DFT results

DFT-r2SCAN run on MnAg2Au5 [I4/mmm, #139] finished: formation energy from the elements = -0.15 eV/atom
DFT-r2SCAN run on Ba2ThIrO6 [Fm-3m, #225] finished: formation energy from the elements = -2.73 eV/atom
DFT-r2SCAN run on VFe2Co [Fm-3m, #225] finished: formation energy from the elements = -0.13 eV/atom
DFT-r2SCAN run on PdPt4S8 [R-3m, #166] finished: formation energy from the elements = -0.38 eV/atom
DFT-r2SCAN run on α-AgI3O8 finished: formation energy from the elements = -0.27 eV/atom
DFT-r2SCAN run on ScMgInGa [Pmmm, #47] finished: formation energy from the elements = -0.44 eV/atom
DFT-r2SCAN run on InTaTeO5(TeO3) [Pca2_1, #29] finished: formation energy from the elements = -1.85 eV/atom
DFT-r2SCAN run on K4OsO6 [R-3c, #167] finished: formation energy from the elements = -1.57 eV/atom